DFT results

formula	space group	case	functional	remark	result
Al₄CoRu₂	R-3m	+2% axial strain in the [11-20] direction	SOGGA	-	DOS near E_F (about ±0.2 eV) 0.514 states/eV per atom; strain energy E_s 3.576 meV per atom; uniaxial stress (tension positive) 4.216 GPa
MgNi₄Zr	F-43m	-	r²SCAN	without LO-TO splitting	ω_max(Γ) 352 cm-1
CuMoNiTi₃	I4/mmm	biaxial ε_∥ = +1%, (110) plane	EAM (force field)	without LO-TO splitting	ω_max(Γ) 284 cm-1
10H-CSi	P3m1	+1% axial strain in the [0001] direction	SevenNet-l3i5 (machine-learned potential)	-	strain energy E_s 1.369 meV per atom; uniaxial stress (tension positive) 4.161 GPa
ordered Ga₀.₆₂₅Al₀.₃₇₅Sb	P3m1	-	HSE06	-	theoretical band gap 0.89 eV
Ga₂NiS₄	C2/m	-	rVV10	-	mean atomic volume 20.1 A^3/atom
Cu₂O₄ScY	P-3m1	-	r²SCAN+D3(BJ)	without LO-TO splitting	ω_max(Γ) 746 cm-1
Br₅Ca₂CdI	Cm	-	vdW-DF-C09	-	theoretical minimum direct band gap 2.912 eV
Ba₂O₆TaTl	Fm-3m	-	r²SCAN	-	static ε_r 41.3
Pt₂Ta	Cmcm	+1.5% shear, axes [001] and [100]	PBEsol	without LO-TO splitting	ω_max(Γ) 180 cm-1
ordered Hg₀.₂Zn₀.₈S	I-4	-	r²SCAN0	-	theoretical minimum direct band gap 3.517 eV
ZnPbBiSb	Cc	-	r²SCAN	-	average bond length from Bi to its 4 closest atoms 2.872 Å
AlAsIn₄P₄	Imm2	-	PET-OMAD-S (machine-learned potential)	-	mean atomic volume 24.8 A^3/atom
Al₂MoTi₃	P-3m1	-	PET-MAD-S 1.6 (machine-learned potential)	-	minimum optical phonon frequency ω_min at the Γ point (imaginary modes negative) 147.9 cm-1
CGe₄Sn	P3m1	-	PET-OMAD-S (machine-learned potential)	-	heat of formation 0.50 eV/atom
1T-HfSe2	P-3m1	+1.6% uniaxial strain along [1-100], other dimensions held	rev-vdW-DF2	-	minimum optical phonon frequency ω_min at the Γ point (imaginary modes negative) 86.85 cm-1
Al₅N₂P₂Sb	R3m	-	PET-OMat-S (machine-learned potential)	-	K_0 83 GPa
TlInBr3	R3	-	r²SCAN	-	electron effective mass 0.43 m₀
ScCoIr2B2	Cccm	-1% biaxial strain in the (010) plane	r²SCAN	-	cell length a 5.132 Å; b 9.324 Å; lattice parameter c 5.954 Å; calculated density 11.89 g/cm3; average nearest-neighbor distance 2.256 Å; d_min(Sc–first shell) 2.966 Å
HfNbO₄	I4₁md	-	OFR2	-	DOS near E_F (about ±0.4 eV) 0.516 states/eV per atom
CaCu₂Zn₂	I4/mmm	-	PET-MAD-S 1.6 (machine-learned potential)	-	mean atomic volume 17.3 A^3/atom
LaOsH6	R-3m	on the lattice of ThOsH6	r²SCAN	-	DOS near E_F (about ±0.2 eV) 0.193 states/eV per atom; spin polarisation in the vicinity of the Fermi level -90.27 %
Al₃AsBP₃	Pm	-	MACE-MPA-0 (machine-learned potential)	-	G_Hill 36.48 GPa; VRH Young's modulus 95.83 GPa; Poisson's ratio ν_H in the Hill approximation 0.313; empirically predicted hardness H_V 5.509 GPa; longitudinal acoustic velocity (polycrystalline average) 6.928 km/s; v_t (polycrystal) 3.612 km/s
Br₆InMgRb	P312	-	r²SCAN+D3(BJ)-ATM	-	electron effective mass 0.66 m₀